First-principles data

r2SCAN+rVV10 predicts that a nonpolar o-phase (Pbcn) ZrO2 (100) film with 6 layers of metal ions and vacuum on both sides (indexed in a 5.0 × 5.6 × 5.2 Å basis, double-sided HF adsorption, 1 per side per 29 Å² cell) (remark: not checked against measurements; the Pbcn crystal isn't quite a minimum) has a surface stress f along the 5.18 Å cell axis (f > 0 for tension) of 1.43 N/m, a surface stress ⊥ 5.18 Å cell edge (+ tensile, − compressive) of 8.14 N/m and a shear surface stress abs(f12) (axis 1 along the 5.18 Å lattice vector) of 0.00 N/m.